Simulation summary

crystal & symmetry & case & method & remark & ΔE$_{f}$ [eV] \\
\hline
Mg$_{14}$GaSn & P-6m2 & neutral N at an interstitial site, 32-atom cell, from the pure elements & PBEsol & - & -1.49 \\
Ba$_{2}$H$_{3}$I & P-3m1 & neutral vacancy on the I sublattice, 24-atom cell, from the pure elements & WC & doubtful: it includes the strain energy of another functional's geometry & 3.78 \\
InAl3P2As2 & P1 & neutral Al vacancy (site 1 of 3), 32-atom cell, from the pure elements & SevenNet-l3i5 (machine-learned potential) & doubtful & 2.65 \\
ordered Cs$_{1.5}$Rb$_{0.5}$Te & P-4m2 & neutral vacancy on the Te sublattice, 24-atom cell, from the pure elements & vdW-DF-C09 & doubtful: it includes the strain energy of another functional's geometry & 4.79 \\
ScCu4P2 & P42/mnm & neutral Cu vacancy, 28-atom cell, from the pure elements & optPBE-vdW & doubtful: it includes the strain energy of another functional's geometry & -0.10 \\
CaInO2Cl & C2/m & neutral In vacancy, 30-atom cell, from the pure elements & SevenNet-l3i5 (machine-learned potential) & - & 7.84 \\
ordered CdSe$_{0.625}$Te$_{0.375}$ & P3m1 & neutral vacancy on the Se sublattice (site 5 of 5), 48-atom cell, from the pure elements & PBEsol & - & 2.72 \\
In$_{3}$GaAl$_{2}$As$_{6}$ & Cm & neutral vacancy on the As sublattice (next to 2 Ga and 2 In), 36-atom cell, from the pure elements & r2SCAN+rVV10 & doubtful: it includes the strain energy of another functional's geometry & 3.17 \\
Y2Cr2CSi2 & C2/m & neutral Si vacancy, 28-atom cell, from the pure elements & HSE06 & doubtful: it includes the strain energy of another functional's geometry & 3.50 \\
SrH$_{2}$S$_{2}$ & P-3m1 & neutral vacancy on the H sublattice, 45-atom cell, from the pure elements & r2SCAN+D3(BJ) & - & 1.71 \\
Rb$_{3}$KAg$_{2}$P$_{2}$ & Pm & neutral vacancy on the K sublattice, 32-atom cell, from the pure elements & r2SCAN+rVV10 & - & 1.57 \\
Ti4MoC4N & R-3m & neutral H interstitial, 40-atom cell, from the pure elements & r2SCAN+D3(BJ)+SOC & - & 1.24 \\
Zr3Ti3GaSb2 & P-62m & neutral Sb interstitial, 27-atom cell, from the pure elements & TM & doubtful: it includes the strain energy of another functional's geometry & 2.80 \\
Ti$_{3}$Te$_{5}$ & P-1 & neutral vacancy on the Te sublattice (site 3 of 5), 32-atom cell, Te-rich & LDA & doubtful: it includes the strain energy of another functional's geometry & 3.06 \\
CsAgZrF$_{6}$ & P312 & neutral H at an interstitial site, 27-atom cell, from the pure elements & LDA & doubtful: it includes the strain energy of another functional's geometry & 0.88 \\
Ca$_{2}$Cu$_{3}$AlGe$_{4}$ & P-4m2 & neutral N at an interstitial site, 30-atom cell, from the pure elements & PBEsol & - & 1.04 \\
Ga$_{5}$N$_{2}$As$_{3}$ & C2 & neutral vacancy on the As sublattice (site 1 of 2), 30-atom cell, from the pure elements & r2SCAN & - & 3.52 \\
Sc2Pd2Sn & R-3m & neutral Sn vacancy, 35-atom cell, from the pure elements & r2SCAN & - & 3.33 \\
Ti$_{4}$MoSi$_{3}$ & Cmmm & neutral O at an interstitial site, 32-atom cell, from the pure elements & HSE06 & doubtful: it includes the strain energy of another functional's geometry & -3.39 \\
RbK4CuO2Se & P4/mmm & neutral Cu vacancy, 36-atom cell, from the pure elements & PBEsol & - & 2.54 \\
La$_{3}$ZrO & Pm-3m & neutral vacancy on the O sublattice, 40-atom cell, from the pure elements & PBEsol & - & 6.82 \\
PdAu$_{6}$Sn & P-6m2 & neutral vacancy on the Au sublattice (site 2 of 2), 24-atom cell, from the pure elements & PBEsol & - & 0.55 \\
Ca$_{4}$HfNb$_{3}$N$_{8}$ & R-3m & neutral vacancy on the Nb sublattice, 32-atom cell, from the pure elements & HSE06 & doubtful: it includes the strain energy of another functional's geometry & 5.69 \\
MgLa$_{2}$Ge$_{2}$ & P4/mbm & neutral vacancy on the Ge sublattice, 30-atom cell, from the pure elements & r2SCAN+SOC & doubtful: it includes the strain energy of another functional's geometry & 2.50 \\
CdZn$_{5}$SSe$_{5}$ & Cm & neutral Zn self-interstitial, 36-atom cell, from the pure elements & r2SCAN+rVV10 & doubtful: it includes the strain energy of another functional's geometry & 2.43 \\
Hf$_{2}$Ta$_{2}$WC$_{5}$ & R-3m & neutral vacancy on the W sublattice, 40-atom cell, from the pure elements & HSE06 & doubtful: it includes the strain energy of another functional's geometry & 1.90 \\
MgGa2 & Fd-3m & neutral Mg vacancy, 48-atom cell, Ga-rich & BLYP & doubtful: it includes the strain energy of another functional's geometry & 0.16 \\
TiFe$_{6}$Sn$_{6}$ & P6/mmm & neutral vacancy on the Sn sublattice (site 1 of 3), 39-atom cell, from the pure elements & r2SCAN+rVV10 & not the ground state; doubtful: it includes the strain energy of another functional's geometry & 2.27 \\
RhAuCuZn & F-43m & neutral vacancy on the Rh sublattice, 32-atom cell, from the pure elements & PET-OMat-S (machine-learned potential) & - & 0.61 \\
AgCu$_{2}$SbSe$_{4}$ & I-42m & neutral Sb antisite on the Se site, 32-atom cell, from the pure elements & r2SCAN+SOC & doubtful: it includes the strain energy of another functional's geometry & 0.90 \\
RbK₄CuSb₂ & R-3m & neutral V_Rb, 32-atom host supercell, chemical potentials taken from the elemental phases & PBEsol & - & 0.76 \\
Y4SbAsSe2 & P2/m & neutral As-on-Se antisite (site 1 of 2), 32-atom cell, from the pure elements & PET-MAD-S 1.6 (machine-learned potential) & - & 0.49 \\